Computed values

## reduced-density amorphous InGaZnO4 (ρ = 5.53 g cm⁻³), Zn atom (bonded to 3 O at 1.82 to 2.06 Å), defect-free, quenched sample 2
HSE06 on r2SCAN geometries results
remark: such values missed their lab check; a learned potential made the glass
QCC C_Q for Zn-67: -53.3 MHz

## amorphous In-Ga-Zn oxide (In:Ga:Zn = 5:1:3), Zn atom (with a share of the trapped electrons; neighbours O at 1.98, 2.06, 2.09 and 2.22 Å; nearest metal In at 2.55 Å; 2.3 Å from the defect) at an O vacancy holding one H (charge -1; as H on metal; the missing O was bonded to 2 In, 1 Ga and 1 Zn; nearest metals Ga at 2.0 Å, In at 2.2 Å, In at 2.2 Å, Zn at 2.3 Å and In at 3.4 Å)
LAK on r2SCAN geometries results
remark: such values missed their lab check; a learned potential made the glass; it may ionize in a larger cell; metals trap two of the electrons, and in HSE06 such forms are almost never as stable as charge +1
QCC C_Q for Zn-67: -8.3 MHz
quadrupole asymmetry parameter η: 0.24

## a-InZnO (In:Zn = 1:1), Zn atom (neighbours O at 1.91, 1.96, 1.97 and 2.04 Å; nearest metal In at 2.91 Å; 3.96 Å from the defect) at interstitial H (charge +1; as a hydroxyl; nearest metals In at 2.3 Å, Zn at 2.5 Å, In at 2.6 Å, In at 2.6 Å and In at 2.9 Å)
HSE06 on r2SCAN geometries results
remark: such values missed their lab check; a learned potential made the glass
QCC C_Q for Zn-67: 14.2 MHz
quadrupole asymmetry parameter η: 0.42

## a-InZnO (In:Zn = 1:2), Zn atom (bonded to 4 O at 1.91 to 2.07 Å), defect-free, quenched sample 1
HSE06 on r2SCAN geometries results
remark: such values missed their lab check; a learned potential made the glass; the sign means little, as η is near 1
QCC C_Q for Zn-67: -20.6 MHz

## a-InGaZnO (In:Ga:Zn = 1:1:2), Zn atom (bonded to 4 O; 3.77 Å from the defect) at an O vacancy (charge +2; the missing O was bonded to 1 Ga and 2 Zn; nearest metals Zn at 1.9 Å, Zn at 2.1 Å, Ga at 2.6 Å, Ga at 3.1 Å and Zn at 3.2 Å)
HSE06 on r2SCAN geometries results
remark: such values missed their lab check; a learned potential made the glass
QCC C_Q for Zn-67: 28.2 MHz

## a-InGaZnO (In:Ga:Zn = 1:3:6), Zn atom (bonded to 5 O; 3.55 Å from the defect) at an O vacancy (charge 0; the missing O was bonded to 1 In, 2 Ga and 1 Zn; nearest metals Ga at 1.6 Å, Ga at 1.7 Å, Zn at 1.8 Å, In at 2.8 Å and Ga at 3.2 Å)
LAK on r2SCAN geometries results
remark: such values missed their lab check; a learned potential made the glass
QCC C_Q for Zn-67: 24.3 MHz

## a-InGaZnO (In:Ga:Zn = 1:1:4), Zn atom (bonded to 4 O; 3.58 Å from the defect) at an O vacancy holding one H (charge -1; as H on metal; the missing O was bonded to 1 Ga and 2 Zn; nearest metals Ga at 1.9 Å, Zn at 2.0 Å, Zn at 2.5 Å, Zn at 3.5 Å and Zn at 3.6 Å)
HSE06 on r2SCAN geometries results
remark: such values missed their lab check; a learned potential made the glass; metals trap two of the electrons, and in HSE06 such forms are almost never as stable as charge +1; includes a lasting rearrangement of the glass; the sign means little, as η is near 1
QCC C_Q for Zn-67: -13.5 MHz

## a-InGaZnO (In:Ga:Zn = 3:1:2), Zn atom (bonded to 5 O; 2.65 Å from the defect) at an O vacancy holding two H (charge +2; as one H on metal and a hydroxyl; the missing O was bonded to 2 In and 1 Ga; nearest metals In at 2.1 Å, In at 2.4 Å, Ga at 2.4 Å, Ga at 3.2 Å and Zn at 3.5 Å)
r²SCAN results
remark: such values missed their lab check; a learned potential made the glass
QCC C_Q for Zn-67: 25.0 MHz
quadrupole asymmetry parameter η: 0.46

## a-InGaZnO (In:Ga:Zn = 2:1:1), Zn atom (neighbours O at 1.94, 1.98 and 1.98 Å; H at 1.61 Å; nearest metal Zn at 2.82 Å; 1.61 Å from the defect) at interstitial H (charge -1; as H on metal; nearest metals Zn at 1.6 Å, Zn at 1.7 Å, In at 2.6 Å, Ga at 2.9 Å and Zn at 3.2 Å)
r²SCAN results
remark: such values missed their lab check; a learned potential made the glass; usually not the lowest form at this charge; includes a lasting rearrangement of the glass
QCC C_Q for Zn-67: 8.9 MHz
quadrupole asymmetry parameter η: 0.79

## amorphous In-Ga-Zn oxide (In:Ga:Zn = 4:1:1), Zn atom (bonded to 4 O; 3.26 Å from the defect) at an O vacancy (charge 0; the missing O was bonded to 3 In and 1 Zn; nearest metals In at 1.7 Å, In at 2.1 Å, Zn at 2.3 Å, In at 2.4 Å and Zn at 3.3 Å)
LAK on r2SCAN geometries results
remark: such values missed their lab check; a learned potential made the glass; it may ionize in a larger cell; the sign means little, as η is near 1
QCC C_Q for Zn-67: -15.8 MHz

## amorphous Ga-Zn oxide (Ga:Zn = 1:2), Zn atom (bonded to 4 O; 3.67 Å from the defect) at interstitial H (charge -1; as a hydroxyl; nearest metals Zn at 2.3 Å, Zn at 2.4 Å, Ga at 2.6 Å, Ga at 2.6 Å and Ga at 2.9 Å)
r²SCAN results
remark: such values missed their lab check; a learned potential made the glass; metals trap two of the electrons, and in HSE06 such forms are almost never as stable as charge +1; the sign means little, as η is near 1
QCC C_Q for Zn-67: 8.3 MHz
quadrupole asymmetry parameter η: 0.96

## a-InGaZnO (In:Ga:Zn = 5:1:6), Zn atom (bonded to 4 O at 1.95 to 2.00 Å) (the higher in coupling of 2 such), defect-free, quenched sample 1
HSE06 on r2SCAN geometries results
remark: such values missed their lab check; a learned potential made the glass
QCC C_Q for Zn-67: 12.7 MHz

## amorphous In-Ga-Zn oxide (In:Ga:Zn = 1:2:1), Zn atom (neighbours O at 1.99, 2.01, 2.10 and 2.11 Å; H at 1.82 Å; nearest metal Zn at 2.92 Å; 1.82 Å from the defect) at interstitial H (charge -1; as H on metal; nearest metals Zn at 1.8 Å, In at 1.9 Å, Zn at 2.8 Å, Ga at 3.0 Å and Zn at 3.2 Å)
r²SCAN results
remark: such values missed their lab check; a learned potential made the glass; usually not the lowest form at this charge; includes a lasting rearrangement of the glass
QCC C_Q for Zn-67: 12.5 MHz
quadrupole asymmetry parameter η: 0.64

## amorphous In-Zn oxide (In:Zn = 1:3), Zn atom (bonded to 5 O; to 4 O without the defect; 2.68 Å from the defect) at interstitial H (charge -1; as a hydroxyl; nearest metals Zn at 2.0 Å, Zn at 2.2 Å, Zn at 2.6 Å, In at 2.6 Å and Zn at 2.7 Å)
LAK on r2SCAN geometries results
remark: such values missed their lab check; a learned potential made the glass; it may ionize in a larger cell; metals trap two of the electrons, and in HSE06 such forms are almost never as stable as charge +1
QCC C_Q for Zn-67: -10.8 MHz

## a-GaZnO (Ga:Zn = 1:1), Zn atom (bonded to 4 O; 3.67 Å from the defect) at an O vacancy (charge 0; the missing O was bonded to 3 Ga; nearest metals Ga at 1.5 Å, Ga at 1.7 Å, Ga at 2.7 Å, Zn at 3.1 Å and Zn at 3.2 Å)
LAK on r2SCAN geometries results
remark: such values missed their lab check; a learned potential made the glass
QCC C_Q for Zn-67: 16.9 MHz

## a-InGaZnO (In:Ga:Zn = 1:3:2), Zn atom (bonded to 4 O and 1 H; to 5 O without the defect; 2.07 Å from the defect) at an O vacancy holding one H (charge +1; as H on metal; the missing O was bonded to 1 Ga and 3 Zn; nearest metals Ga at 1.7 Å, Zn at 2.1 Å, Zn at 2.1 Å, Zn at 2.3 Å and Ga at 3.0 Å)
r²SCAN results
remark: such values missed their lab check; a learned potential made the glass; the sign means little, as η is near 1
QCC C_Q for Zn-67: 22.3 MHz
quadrupole asymmetry parameter η: 0.98